DFT results

Within DD-r2SCANH, TiSi₃C₄ in P4̄m2, #115 (at 16 GPa) is found to have a calculated smallest direct gap of 2.200 eV.
Zn₇S₃Te₄ in Imm2, #44 (+1.5% shear, axes [001] and [100]) was studied in DD-r2SCANH, where its calculated smallest direct gap equals 1.740 eV.
Within HLE17, alpha-cristobalite GeO₂ in P4₁2₁2, #92 ((100)-plane biaxial strain: -1%) is found to have a calculated smallest direct gap of 4.266 eV. Measurements on unstrained GeO2 (rutile, P42/mnm) find a band gap of 4.6 eV.
Within HSE, MgCdZn₂S₄ in I4̄2m, #121 (uniaxially strained by +0.75% along [110]) is found to have a calculated smallest direct gap of 3.205 eV.